{"formula": "H/Si0.5Ge0.5(100)-(2×1) at a coverage of one H on each dimer atom", "case": "etch step (*Si)SiF3 + HF(g) + H2O(g) → *SiH + H2O(g) + SiF4(g) (HF breaking the last Si-Si back bond, with H2O as the proton's relay; once the site has reacted with 2 HF), at the Si that starts bonded to F at 1.58, F at 1.59, F at 1.59 and Si at 2.33 Å, whose 2.33 Å bond breaks, 1.22 nm² cell", "xc": "RPBE//r2SCAN+rVV10", "remark": "r2SCAN+rVV10 missed its lab check on barriers; a higher saddle may lie on the way; one random arrangement of the alloy; the saddle covers only a later part of the step", "activation energy from the adsorbed state [eV]": 1.95, "ΔETS vs. isolated reactants [eV]": 1.62}
{"formula": "amorphous SiO2 (4.1 OH/nm²) after the reaction O-H* + Ru(PhEt)(Et-chd) → O-Ru(PhEt)(Et-chd·H)*", "case": "reaction Ru(PhEt)(Et-chd·H)* + H2 → RuH(PhEt)* + Et-chd·H2, 1.45 nm² cell", "xc": "ωB97M-V//r2SCAN+rVV10", "remark": "not checked against measurements; a higher saddle may lie on the way; a lower path may exist; one patch of a glass that a learned potential made; the precursor's own reaction is doubtful; the slab has a lower form", "activation barrier from the adsorbed state [eV]": 0.67, "saddle-point energy relative to the isolated reactants [eV]": 0.58}
{"formula": "otherwise H-covered Si(001)-2×1 with rebonded SB steps", "case": "reaction SiH4(g) → SiH3* + H* (dissociative adsorption) at two neighbouring rebonded atoms at a step's foot (bare Si and bare Si), 4.73 nm² cell", "xc": "r2SCAN+rVV10", "remark": "this method missed its lab check on barriers", "activation energy from the adsorbed state [eV]": 0.12, "energy of the transition state above the separated reactants [eV]": -0.09, "activation energy of the reverse reaction [eV]": 2.40, "overall energy barrier (largest rise from any state to a later one) [eV]": 0.12}
{"formula": "H-covered 4H-SiC(11-20)", "case": "reaction SiH3(g) + H* → SiH4(g) (abstraction by a radical) at a surface Si atom, 1.07 nm² cell", "xc": "rev-vdW-DF2//r2SCAN+rVV10", "remark": "r2SCAN+rVV10 missed its lab check on barriers; a barrierless path may exist", "activation energy from the adsorbed state [eV]": 0.11, "energy of the transition state above the separated reactants [eV]": -0.10, "ΔE‡_rev (adsorbed products) [eV]": 0.21, "ΔE‡_overall, largest rise from any state to a subsequent one, desorption step included [eV]": 0.18}
{"formula": "β-Si3N4(0001) with 6.0 Si-H/nm² and 6.0 NH/nm²", "case": "reaction N-H* + HfCl4 → N-HfCl3* + HCl, 1.50 nm² cell", "xc": "rev-vdW-DF2//r2SCAN+rVV10", "remark": "r2SCAN+rVV10 missed its lab check on barriers; a lower path may exist", "activation barrier from the adsorbed state [eV]": 2.12, "saddle-point energy relative to the isolated reactants [eV]": 1.55}
{"formula": "hydroxylated α-Al2O3(0001) surface (15.3 bridging OH nm⁻²)", "case": "reaction O-H* + AlEt3 → O-AlEt2* + C2H6 (first ligand exchange), 1.37 nm² cell", "xc": "HSE06-D3(BJ)//r2SCAN+rVV10", "remark": "r2SCAN+rVV10 missed its lab check on barriers; a higher saddle may lie on the way", "activation energy from the adsorbed state [eV]": 0.71, "energy of the transition state above the separated reactants [eV]": -1.19, "ΔE‡_rev (adsorbed products) [eV]": 1.60}